Simulation summary

When PbTiO3 (R3m) (on the lattice of PbHfO3) is calculated with HSE06, the calculated bandgap is 3.9 eV.
We ran HSE06 on ZnPb2SnS4 (C2/m) and found that its calculated bandgap is 0.6 eV.
When Nb<sub>5</sub>Si<sub>3</sub> (I4/mcm) (pressure: 4 GPa) is calculated with PBEsol, the mean density of states in a window of roughly ±0.4 eV centred on E<sub>F</sub> is 0.421 states/eV per atom.
When Pt<sub>6</sub>TaSb (P4/mmm) is calculated with r2SCAN (remark: without LO-TO splitting), the maximum zone-center phonon frequency (no LO-TO splitting) is 173 cm^-1.
We ran PBEsol on BiInNa<sub>2</sub>Cl<sub>6</sub> (R3) (cell parameters taken from Na<sub>2</sub>InBiBr<sub>6</sub>) (remark: doubtful) and found that its average electron effective mass is 0.94 mₑ.
We ran LDA on Zr<sub>3</sub>Te<sub>2</sub>Se (R32) and found that its V/N is 21 Å³ per atom.
When W<sub>3</sub>TaSe<sub>8</sub> (P-6m2) (+2% strain applied along the [11-20] axis) is calculated with rev-vdW-DF2, the V/N is 21 Å³ per atom.
We ran PBEsol on Au<sub>2</sub>VTa<sub>5</sub> (P-4m2) and found that its heat of formation is -0.1 eV per atom.